Formula, Space group, Method, Remark, Result
rock-salt calcium oxide, Fm-3m, HSE06, -, "electron complexity factor (HSE06) 3.5; effective mass m* of electrons along the axis of smallest mass from the HSE06 hybrid functional 0.55 m_0; HSE06 conduction-band effective mass in the heavy-mass direction 0.55 m_0; assured n-type complexity factor calculated with the HSE06 hybrid functional 3.5; assured electron density-of-states effective mass (HSE06) 1.28 m_0; minimum vertical separation between the two lowest conduction bands near the CBM (HSE06, up to 5 eV) 4.65 eV"
orthorhombic perovskite zinc metagermanate, -, HSE06, -, "electron complexity factor (HSE06) 1; effective mass m* of electrons along the axis of smallest mass from the HSE06 hybrid functional 0.26 m_0; HSE06 conduction-band effective mass in the heavy-mass direction 0.28 m_0; assured n-type complexity factor calculated with the HSE06 hybrid functional 1; assured electron density-of-states effective mass (HSE06) 0.27 m_0; minimum vertical separation between the two lowest conduction bands near the CBM (HSE06, up to 5 eV) 3.03 eV"
InAlO3, P63/mmc, HSE06, -, electron complexity factor (HSE06) 1; effective mass m* of electrons along the axis of smallest mass from the HSE06 hybrid functional 0.30 m_0; HSE06 conduction-band effective mass in the heavy-mass direction 0.32 m_0; minimum same-k energy spacing from the lowest conduction band to the next near the conduction band minimum in HSE06 1.47 eV; assured n-type complexity factor calculated with the HSE06 hybrid functional 1; assured electron density-of-states effective mass (HSE06) 0.30 m_0
2H-silicon carbide, P63mc, HSE06, -, electron complexity factor (HSE06) 2.1; effective mass m* of electrons along the axis of smallest mass from the HSE06 hybrid functional 0.25 m_0; HSE06 conduction-band effective mass in the heavy-mass direction 0.42 m_0; assured n-type complexity factor calculated with the HSE06 hybrid functional 2.1; assured electron density-of-states effective mass (HSE06) 0.56 m_0
SrGe4O9, P321, HSE06, -, electron complexity factor (HSE06) 1; effective mass m* of electrons along the axis of smallest mass from the HSE06 hybrid functional 0.37 m_0; HSE06 conduction-band effective mass in the heavy-mass direction 0.39 m_0; minimum same-k energy spacing from the lowest conduction band to the next near the conduction band minimum in HSE06 1.74 eV; assured n-type complexity factor calculated with the HSE06 hybrid functional 1; assured electron density-of-states effective mass (HSE06) 0.38 m_0
barium pyroarsenate (Ba2As2O7), Pnma, HSE06, -, electron complexity factor (HSE06) 1; effective mass m* of electrons along the axis of smallest mass from the HSE06 hybrid functional 0.46 m_0; HSE06 conduction-band effective mass in the heavy-mass direction 0.55 m_0; minimum same-k energy spacing from the lowest conduction band to the next near the conduction band minimum in HSE06 0.67 eV; assured n-type complexity factor calculated with the HSE06 hybrid functional 1; assured electron density-of-states effective mass (HSE06) 0.50 m_0
Nd2Bi2Ti3O12, Aea2, HSE06, without spin-orbit coupling, "electron complexity factor (HSE06) 1.9; effective mass m* of electrons along the axis of smallest mass from the HSE06 hybrid functional 0.47 m_0; minimum same-k energy spacing from the lowest conduction band to the next near the conduction band minimum in HSE06 0.34 eV; assured n-type complexity factor calculated with the HSE06 hybrid functional 1.9; assured electron density-of-states effective mass (HSE06) 1.25 m_0; minimum vertical separation between the two lowest conduction bands near the CBM (HSE06, up to 5 eV) 0.34 eV"
BaAl4O7, Pmn21, HSE06, -, electron complexity factor (HSE06) 1; effective mass m* of electrons along the axis of smallest mass from the HSE06 hybrid functional 0.42 m_0; HSE06 conduction-band effective mass in the heavy-mass direction 0.43 m_0; minimum same-k energy spacing from the lowest conduction band to the next near the conduction band minimum in HSE06 1.09 eV; assured n-type complexity factor calculated with the HSE06 hybrid functional 1; assured electron density-of-states effective mass (HSE06) 0.41 m_0